Simulation summary

| compound | symmetry | method | remark | undoped Seebeck coefficient (600 K) [μV/K] | undoped Seebeck coefficient (900 K) [μV/K] |
|---|---|---|---|---|---|
| InCdPSe | R3m | r2SCAN + SOC | The undoped crystal's own electrons and holes change the coefficient by 10 μV/K or more up to 10¹⁸ per cm³ at 900 K, and the second set's often at heavier doping and lower temperature too. Those values hang on the gap, and on giving electrons and holes the same relaxation time. r2SCAN usually makes a gap too narrow. HSE06 gives these bands a gap of 1.29 eV | -587 | -373 |